tetragonal germania, $\mathrm{Ni_{Ge}}$ defect, charge -1, spin 1/2, about D2h symmetry, nucleus: Ge with 6 O at 1.87 to 1.94 Å, 3.4 Å from the atom with the most spin, mean of 4 alike
functional: PBEsol on HSE06 geometries
quadrupole coupling eQVzz/h of ⁷³Ge: 13.4 MHz
net spin on the atom (in its Voronoi cell): 0.001 electrons